crystal & symmetry & case & functional & near-Fermi-level density of states (DOS, window half-width ≈ 0.2 eV) [states/eV per atom] \\
\hline
Ti3IrGa5 & P-62m & on the lattice of Zr3IrGa5 & PBEsol & 0.715 \\